DFT results

According to SCAN, MoRuNiAl (space group P4mm) has a ρ0λ within the basal plane of 7.130 10⁻¹⁶ Ω m² and a c-axis resistivity–mean free path product of 16.94 10⁻¹⁶ Ω m².